We ran r²SCAN on a Zn atom (bonded to 4 O; 3.60 Å from the defect) at an O vacancy holding one H (charge -1; as H on metal; the missing O was bonded to 2 Ga and 1 Zn; nearest metals Ga at 1.8 Å, Zn at 2.0 Å, Ga at 2.8 Å, Zn at 3.1 Å and Zn at 3.6 Å) in reduced-density amorphous InGaZnO4 (ρ = 5.24 g cm⁻³) (remark: such values missed their lab check; a learned potential made the glass; it may ionize in a larger cell; metals trap two of the electrons, and in HSE06 such forms are almost never as stable as charge +1) and found that its nuclear quadrupole coupling constant C_Q of ⁶⁷Zn is 19.8 MHz and its electric field gradient asymmetry parameter is 0.39.
We ran HSE06 on r2SCAN geometries on a Zn atom (bonded to 4 O; 3.50 Å from the defect) at an O vacancy holding one H (charge -1; as H on metal; the missing O was bonded to 1 In and 2 Zn; nearest metals Zn at 1.9 Å, Zn at 1.9 Å, In at 2.5 Å, Zn at 3.0 Å and Ga at 3.1 Å) in amorphous multicomponent oxide with In, Ga and Zn cations in a mole ratio of 1:1:4 (remark: such values missed their lab check; a learned potential made the glass; metals trap two of the electrons, and in HSE06 such forms are almost never as stable as charge +1; includes a lasting rearrangement of the glass) and found that its nuclear quadrupole coupling constant C_Q of ⁶⁷Zn is 23.5 MHz.
When a Zn atom (bonded to 4 O; 2.67 Å from the defect) at interstitial H (charge -1; as a hydroxyl; nearest metals Zn at 2.7 Å, In at 2.8 Å, In at 2.8 Å, In at 2.8 Å and Zn at 2.9 Å) in amorphous multicomponent oxide with In, Ga and Zn cations in a mole ratio of 5:1:3 is calculated with r²SCAN (remark: such values missed their lab check; a learned potential made the glass; it may ionize in a larger cell; metals trap two of the electrons, and in HSE06 such forms are almost never as stable as charge +1; includes a lasting rearrangement of the glass; the sign means little, as η is near 1), the nuclear quadrupole coupling constant C_Q of ⁶⁷Zn is 16.3 MHz and the electric field gradient asymmetry parameter is 0.93.
We ran LAK on r2SCAN geometries on a Zn atom (bonded to 4 O; 3.84 Å from the defect) at an O vacancy (charge 0; the missing O was bonded to 1 In, 1 Ga and 2 Zn; nearest metals Ga at 1.7 Å, In at 1.9 Å, Zn at 2.4 Å, Zn at 2.9 Å and Zn at 2.9 Å) in amorphous multicomponent oxide with In, Ga and Zn cations in a mole ratio of 3:1:2 (remark: such values missed their lab check; a learned potential made the glass; includes a lasting rearrangement of the glass) and found that its nuclear quadrupole coupling constant C_Q of ⁶⁷Zn is 23.0 MHz.
We ran r²SCAN on a Zn atom (bonded to 4 O; 3.88 Å from the defect) at an O vacancy (charge +2; the missing O was bonded to 3 In and 2 Zn; nearest metals Zn at 2.2 Å, In at 2.4 Å, In at 2.4 Å, Zn at 2.4 Å and In at 2.6 Å) in non-crystalline In-Zn oxide of metal composition In:Zn = 1:2 (remark: such values missed their lab check; a learned potential made the glass) and found that its nuclear quadrupole coupling constant C_Q of ⁶⁷Zn is 23.5 MHz and its electric field gradient asymmetry parameter is 0.38.
We ran HSE06 on r2SCAN geometries on a Zn atom (bonded to 4 O; 2.42 Å from the defect) at interstitial H (charge +1; as a hydroxyl; nearest metals Zn at 2.3 Å, Zn at 2.4 Å, Zn at 2.4 Å, Zn at 2.6 Å and Zn at 2.6 Å) in amorphous In-Zn oxide (In:Zn = 1:3) (remark: such values missed their lab check; a learned potential made the glass; the sign means little, as η is near 1) and found that its nuclear quadrupole coupling constant C_Q of ⁶⁷Zn is 15.6 MHz.
When a Zn atom (bonded to 3 O; to 4 O without the defect; 1.71 Å from the defect) at an O vacancy (charge 0; the missing O was bonded to 1 In and 2 Zn; nearest metals In at 1.7 Å, Zn at 1.7 Å, Zn at 2.6 Å, In at 3.5 Å and In at 3.6 Å) in non-crystalline In-Zn oxide of metal composition In:Zn = 5:1 is calculated with HSE06 on r2SCAN geometries (remark: such values missed their lab check; a learned potential made the glass), the nuclear quadrupole coupling constant C_Q of ⁶⁷Zn is 18.7 MHz.
We ran r2SCAN with semicore states on a Zn atom (bonded to 4 O at 1.92 to 2.15 Å) in amorphous Ga-Zn oxide (Ga:Zn = 1:5) (defect-free, quenched sample 1) (remark: such values missed their lab check; a learned potential made the glass) and found that its nuclear quadrupole coupling constant C_Q of ⁶⁷Zn is 21.5 MHz.
We ran LAK on r2SCAN geometries on a Zn atom (bonded to 4 O at 1.90 to 2.14 Å) in amorphous multicomponent oxide with In, Ga and Zn cations in a mole ratio of 3:1:1 (pristine, quenched model 4) (remark: such values missed their lab check; a learned potential made the glass) and found that its nuclear quadrupole coupling constant C_Q of ⁶⁷Zn is 26.7 MHz.
When a Zn atom (bonded to 4 O; 3.30 Å from the defect) at interstitial H (charge -1; as H on metal; nearest metals In at 1.9 Å, In at 2.0 Å, Zn at 3.1 Å, Zn at 3.3 Å and Zn at 3.5 Å) in amorphous In-Ga-Zn oxide (In:Ga:Zn = 2:1:2) is calculated with r²SCAN (remark: such values missed their lab check; a learned potential made the glass; usually not the lowest form at this charge; includes a lasting rearrangement of the glass), the nuclear quadrupole coupling constant C_Q of ⁶⁷Zn is 24.0 MHz and the electric field gradient asymmetry parameter is 0.86.
When a Zn atom (bonded to 3 O; to 4 O without the defect; 1.53 Å from the defect) at an O vacancy (charge 0; the missing O was bonded to 1 In, 1 Ga and 1 Zn; nearest metals Zn at 1.5 Å, Ga at 1.7 Å, In at 2.7 Å, Zn at 3.2 Å and Zn at 3.4 Å) in amorphous multicomponent oxide with In, Ga and Zn cations in a mole ratio of 5:1:6 is calculated with HSE06 on r2SCAN geometries (remark: such values missed their lab check; a learned potential made the glass; it may ionize in a larger cell), the nuclear quadrupole coupling constant C_Q of ⁶⁷Zn is 21.3 MHz.
When a Zn atom (bonded to 4 O; 3.97 Å from the defect) at interstitial H (charge -1; as H on metal; nearest metals Ga at 1.6 Å, Zn at 2.1 Å, In at 2.7 Å, Zn at 3.2 Å and Ga at 3.3 Å) in amorphous In-Ga-Zn oxide (In:Ga:Zn = 1:3:6) is calculated with r²SCAN (remark: such values missed their lab check; a learned potential made the glass; usually not the lowest form at this charge; includes a lasting rearrangement of the glass), the nuclear quadrupole coupling constant C_Q of ⁶⁷Zn is -14.9 MHz and the electric field gradient asymmetry parameter is 0.86.
We ran HSE06 on r2SCAN geometries on a Zn atom (bonded to 4 O at 1.94 to 2.09 Å) (the lower in coupling of 2 such) in non-crystalline In-Zn oxide of metal composition In:Zn = 1:1 (pristine, quenched model 1) (remark: such values missed their lab check; a learned potential made the glass) and found that its nuclear quadrupole coupling constant C_Q of ⁶⁷Zn is 16.4 MHz.
When a Zn atom (bonded to 4 O; to 5 O without the defect; 3.52 Å from the defect) at interstitial H (charge +1; as a hydroxyl; nearest metals In at 2.6 Å, In at 2.7 Å, Zn at 2.9 Å, In at 3.2 Å and In at 3.3 Å) in amorphous In-Ga-Zn oxide (In:Ga:Zn = 4:2:3) is calculated with r²SCAN (remark: such values missed their lab check; a learned potential made the glass), the nuclear quadrupole coupling constant C_Q of ⁶⁷Zn is -28.3 MHz and the electric field gradient asymmetry parameter is 0.75.
We ran r²SCAN on a Zn atom (bonded to 4 O; to 5 O without the defect; 2.61 Å from the defect) at an O vacancy holding one H (charge +1; as H on metal; the missing O was bonded to 1 In, 1 Ga and 1 Zn; nearest metals Ga at 1.8 Å, In at 2.3 Å, Zn at 2.6 Å, Ga at 3.3 Å and Zn at 3.5 Å) in amorphous multicomponent oxide with In, Ga and Zn cations in a mole ratio of 2:1:1 (remark: such values missed their lab check; a learned potential made the glass) and found that its nuclear quadrupole coupling constant C_Q of ⁶⁷Zn is 30.9 MHz and its electric field gradient asymmetry parameter is 0.42.
We ran LAK on r2SCAN geometries on a Zn atom (bonded to 4 O at 1.92 to 2.04 Å) in amorphous multicomponent oxide with In, Ga and Zn cations in a mole ratio of 4:1:1 (pristine, quenched model 1) (remark: such values missed their lab check; a learned potential made the glass) and found that its nuclear quadrupole coupling constant C_Q of ⁶⁷Zn is -17.0 MHz.
When a Zn atom (bonded to 4 O; 3.99 Å from the defect) at an O vacancy (charge 0; the missing O was bonded to 3 Ga; nearest metals Ga at 1.6 Å, Ga at 1.6 Å, Ga at 2.4 Å, Ga at 3.2 Å and Zn at 3.4 Å) in amorphous multicomponent oxide with In, Ga and Zn cations in a mole ratio of 1:2:1 is calculated with r²SCAN (remark: such values missed their lab check; a learned potential made the glass), the nuclear quadrupole coupling constant C_Q of ⁶⁷Zn is -17.0 MHz and the electric field gradient asymmetry parameter is 0.53.
We ran LAK on r2SCAN geometries on a Zn atom (bonded to 4 O; 2.99 Å from the defect) at an O vacancy holding two H (charge +2; as one H on metal and a hydroxyl; the missing O was bonded to 1 In and 3 Zn; nearest metals Zn at 1.7 Å, Zn at 2.2 Å, Zn at 2.2 Å, In at 2.5 Å and Zn at 3.0 Å) in amorphous multicomponent oxide with In, Ga and Zn cations in a mole ratio of 2:1:3 (remark: such values missed their lab check; a learned potential made the glass; the sign means little, as η is near 1) and found that its nuclear quadrupole coupling constant C_Q of ⁶⁷Zn is -18.1 MHz.
We ran LAK on r2SCAN geometries on a Zn atom (bonded to 5 O; 2.59 Å from the defect) at interstitial H (charge +1; as a hydroxyl; nearest metals Ga at 2.6 Å, Zn at 2.6 Å, Ga at 2.6 Å, Ga at 2.9 Å and Ga at 3.3 Å) in amorphous multicomponent oxide with In, Ga and Zn cations in a mole ratio of 2:3:1 (remark: such values missed their lab check; a learned potential made the glass) and found that its nuclear quadrupole coupling constant C_Q of ⁶⁷Zn is 8.7 MHz.
We ran LAK on r2SCAN geometries on a Zn atom (bonded to 5 O; 3.44 Å from the defect) at an O vacancy holding one H (charge -1; as H on metal; the missing O was bonded to 3 Ga; nearest metals Ga at 1.6 Å, Ga at 1.8 Å, Ga at 2.1 Å, Ga at 3.4 Å and Ga at 3.6 Å) in amorphous multicomponent oxide with In, Ga and Zn cations in a mole ratio of 1:3:2 (remark: such values missed their lab check; a learned potential made the glass; metals trap two of the electrons, and in HSE06 such forms are almost never as stable as charge +1) and found that its nuclear quadrupole coupling constant C_Q of ⁶⁷Zn is -19.0 MHz.